Calculations on Ce on C's site in C (space group Fd-3m) (charge +2, no free-carrier scattering) with PBEsol (partly with r2SCAN force constants) + T-matrix and Boltzmann transport (remark: the same calculation in r2SCAN missed its lab check on dopants that give free carriers; from a small supercell, whose images affect the defect strongly) yield a defect density required to reduce the lattice thermal conductivity by 10% at 300 K of 9e+17 cm⁻³ and a defect density required to reduce the lattice thermal conductivity by 50% at 300 K of 1.3e+19 cm⁻³. Calculations on a hydrogen-on-oxygen substitution in GaInO4Zn (space group R3m) (ordered model, O site with 1 Ga and 3 Zn neighbors, q = +1, without phonon-carrier scattering, isotropic average) with HSE06 (partly with r2SCAN force constants) + T-matrix and Boltzmann transport (remark: the same calculation in r2SCAN missed its lab check on dopants that give free carriers; the defect's scattering is probably a little low; the real, disordered material conducts heat much less well) yield a defect density required to reduce the lattice thermal conductivity by 10% at 300 K of 4.1e+19 cm⁻³. With HSE06 (partly with r2SCAN force constants) + T-matrix and Boltzmann transport, we obtain for an antimony-on-carbon substitution in 3C-CSi (charge state +1, free-carrier scattering neglected) (remark: the same calculation in r2SCAN missed its lab check on dopants that give free carriers; the defect's scattering is probably a little low; may not be converged in the phonon mesh) a defect density required to reduce the lattice thermal conductivity by 10% at 300 K of 1.4e+18 cm⁻³ and a defect density required to reduce the lattice thermal conductivity by 50% at 300 K of 3.8e+19 cm⁻³. Calculations on P on N's site in beta-Si3N4 (space group P63/m) (6h N site, neutral, P relaxed off the site, averaged over directions) with HSE06 (partly with r2SCAN force constants) + T-matrix and Boltzmann transport (remark: the same calculation in r2SCAN missed its lab check; may not be converged in the phonon mesh; this method makes the pure crystal's conductivity far too high; a defect's relative effect may be much too large) yield a defect density required to reduce the lattice thermal conductivity by 10% at 300 K of 6.8e+18 cm⁻³ and a defect density required to reduce the lattice thermal conductivity by 50% at 300 K of 1e+20 cm⁻³.